Calculated properties

Compound; Space group; Case; Theory; Remark; Result
coincidence interface of tetragonal MoSi2(110) with β-Si3N4(0001); -; matched at 3:1 surface cells, rotated by 29.9°, Si3N4 strained by 3.1% and 2.8%; PBEsol; "the same calculation in r2SCAN missed its lab check; an idealized interface; a lower structure may exist"; "W_ad 2.46 J/m2; interfacial work of separation, each face keeping its own interfacial atoms 2.46 J/m2"
HfO2; Pca21; N on O's site next to interstitial H, charge 0, at a 3-fold site of O, C1 symmetry, local vibrational mode: the 2nd highest of 3, a bend or wag of H across its bond to N; r2SCAN; -; Δω_harm (¹⁴N → ¹⁵N at the defect N) -3.0 1/cm
cobalt silicide CoSi₂; -; loosely packed step along the [11-2] direction on the (111) facet, fluorite structure, unreconstructed, terrace ending in a whole Si-Co-Si layer, one layer high, from the vicinal (153) surface with terraces 5.6 Å wide, lowest-energy edge termination in PBEsol at midway chemical potentials, whose least coordinated atom is Si with 5 neighbours, with 1 more Si atom per period than the crystal and its terraces would have; LDA on rescaled PBEsol geometries; the same calculation in r2SCAN+rVV10 missed its lab check; "step energy per repeat unit at the midpoint of the pure-element chemical potential limits 1473 meV; ledge energy per unit length at the centre of the chemical potential window set by the pure elements 227.5 meV/Å; step formation energy per period in the Co-rich limit (μ_Co of pure Co) 1935 meV; step formation energy per period in the Si-rich limit (μ_Si of pure Si) 1011 meV"
amorphous WO3 with 4.1 OH per nm² (a model of tungsten's native oxide); -; reaction O-H* + RuCpEt(CO)2 → O-Ru(C5H5)(CO)2* + C2H6 (RuCpEt(CO)2 = dicarbonyl(cyclopentadienyl)(ethyl)ruthenium), 1.46 nm² cell; rev-vdW-DF2//r²SCAN+rVV10; "r2SCAN+rVV10 missed its lab check on barriers; a lower path may exist; one patch of a glass that a learned potential made"; "E_TS − E_IS, with the adsorbed state as initial state (IS) 0.70 eV; apparent barrier (transition state vs. separated reactants) 0.05 eV"
clean Ru(0001) surface; -; "reaction Ru(tmm)(CO)3 → Ru(tmm)(CO)2* + CO* (Ru(tmm)(CO)3 = tricarbonyl(trimethylenemethane)ruthenium) at a full inhibitor layer of benzaldehyde (bound by benzaldehyde → C7H5O* + ½ H2; 2.5 per nm²), less one molecule per cell,, 1.57 nm² cell"; optB88-vdW//r²SCAN+rVV10; "not checked against measurements; the inhibitors move aside, over an unknown barrier"; energy of the adsorbed products relative to the separated reactants -2.02 eV
gaseous MoCl6; -; name: molybdenum hexachloride; ωB97M-V//ωB97X-D3(BJ); not checked against measurements; IP_vert 11.15 eV
initially clean amorphous InGaZnO₄ with 6.0 O atoms per nm² each replaced by 2 Br; -; reaction O(surface) + Br2(g) → 2 Br(surface) + 1/2 O2(g), 1.16 nm² cell; HSE06//r²SCAN+rVV10; "not checked against measurements; a rebuilt layer, which a real surface needn't reach; one patch of a glass that a learned potential made"; mean energy of reaction for building up this coverage from zero -0.58 eV
the Σ61 (650)[001] symmetric tilt grain boundary in fcc Al; -; -; r²SCAN + Landauer transport; this method missed its lab check; "specific resistance (resistance × area) 0.259 fΩ m²; average electron reflection coefficient 26.2 %; specific Landauer conductance (per unit area) 1.010 ×10¹⁵ S/m²"
adsorbed H₂O + adsorbed F → adsorbed HF + adsorbed OH on Si-terminated tetragonal WSi₂(112); -; -; RPBE//rev-vdW-DF2; not checked against measurements; ΔE of reaction with adsorbates at infinite separation 0.49 eV
HfO₂ with the monoclinic P21/c structure and dual cation substitution by Ga (12.5%) and Nb (12.5%); -; stress-free, one quasi-random Hf24Ga4Nb4O64 cell; r²SCAN+rVV10; -; "average clamped static dielectric constant 19.6; lowest principal static κ at fixed strain 16.1; intermediate principal static dielectric constant at constant strain 20.4; highest principal static relative permittivity at constant strain 22.3"
gas-phase dissociation InH(OH2)⁻ (in loosely held pieces) → In(OH2)⁻ (as loosely held pieces) + H; -; -; ωB97M-V//ωB97X-D3(BJ); not checked against measurements; dissociation energy at 0 K 2.58 eV
one Mo atom on free-standing graphene with a Stone-Wales defect; -; -; RPBE on r²SCAN+rVV10 geometries; "not checked against measurements; assumes that the spin changes freely"; penetration barrier through the sheet from the landing site 2.76 eV
AlH(CH₃)₂Br(a) → Al(CH₃)₂Br(a) + H(a) on Al₃Sc(111)-Al/Sc; -; -; r²SCAN+rVV10//rev-vdW-DF2; "the same calculation in rev-vdW-DF2 missed its lab check; only an estimate, as no saddle converged; the top lies below the separated reactants or products"; activation energy from the adsorbed reactant -0.10 eV
α-Al2O3; R-3c; P on O's site, net spin 0 μB at charge +5 and 1 μB at charge +4; DD-r²SCAN; "it has rearranged away from the named sites; an unsure charge correction; such values missed their lab check"; "E_rel (q = +5, from the q = +4 geometry) 1.43 eV; S_HR in charge state +5, from the geometry of charge state +4 21; effective phonon energy ħΩ in charge state +5, along the +5/+4 configuration coordinate 61 meV; E_rel (q = +4, from the q = +5 geometry) 1.36 eV; S_HR in charge state +4, from the geometry of charge state +5 19; effective phonon energy ħΩ in charge state +4, along the +5/+4 configuration coordinate 61 meV"
the gas-phase reaction Sc(SiH3)3 → Sc(SiH3)2 + SiH3; -; -; a collision-limit estimate on r²SCAN-D4//PBE0-D3(BJ); not checked against measurements; "upper limit of log10 k∞ (k∞ in s⁻¹) at 200 °C -5.7; upper limit of log10 k∞ (k∞ in s⁻¹) at 300 °C -1.7; upper limit of log10 k∞ (k∞ in s⁻¹) at 400 °C 1.0"
gas-phase dissociative electron attachment e⁻ + Ge(OH)(dmamp) → Ge(OH)⁻ + dmamp; -; dmamp: 1-dimethylamino-2-methyl-2-propoxo; PBE0-D3(BJ)//ωB97X-D3(BJ); not checked against measurements; thermochemical threshold at 0 K 3.60 eV